CTe2 (Pbcn) (under biaxial strain of +0.8% in the (001) plane) was studied in HSEsol, where its computed band gap equals 1.61 eV.

AuCu2Ag (P4/mmm) was studied in r2SCAN, where its computed band gap equals 0.00 eV.

Within HSEsol, SrTlO6I (P312) is found to have a computed minimum direct band gap of 3.320 eV.

Within r2SCAN, CrMnPt6 (P4/mmm) (under biaxial strain of -2% in the (110) plane) is found to have a V/N of 14.6 Å³/atom.

Within rSCAN, calcite-type YbBO3 is found to have a strong-absorption onset (α = 10 μm⁻¹) of 7.160 eV, a power reflection coefficient at 589 nm of 8.128 %, a real refractive index (589 nm) of 1.798, an absorption index k at 589 nm of 0.000, a real refractive index (193 nm) of 2.167 and an absorption index k at 193 nm of 0.015. When YbBO3 (phase not stated) is measured, the refractive index is 1.812 (at 589 nm, middle principal value).

Within r2SCAN, CuAgAl2S2Te2 (P1) (ordered P1 structure with 67% unlike-atom pairs) is found to have a V/N of 23.9 Å³/atom.

Hf2SnSSe5 (P3m1) (-2% biaxial strain in the (0001) plane) was studied in HSE06+D3, where its lattice parameter a equals 3.666 Å, its lattice parameter c equals 19.10 Å, its density equals 6.739 g/cm³, its average distance from each atom to its closest neighbor equals 2.626 Å, its d_min(Se–first shell) equals 2.645 Å and its maximum first-shell bond length around selenium equals 2.660 Å.

Ga4NP2Sb (Pmm2) was studied in PET-MAD-S 1.6 (machine-learned potential), where its Debye characteristic temperature from elastic data equals 351.5 K.

CsZnIrCl6 (P312) was studied in PBEsol, where its ε(0) equals 6.0.

Within HSE06+BSE, LiAlSe2 (I-42d) is found to have a refractive index at 589 nm including excitonic effects of 2.415.

CaCoRuGe2 (F222) (F222 atomic arrangement) was studied in PBEsol, where its average DOS within approximately ±0.4 eV of the Fermi level equals 0.557 states/eV per atom and its energy relative to the I-4m2 ordering equals -5.646 meV per atom.

V2Ta3Nb2C7 (R3m) was studied in LDA (remark: doubtful: it includes the strain energy of another functional's geometry), where its formation enthalpy equals -0.63 eV per atom.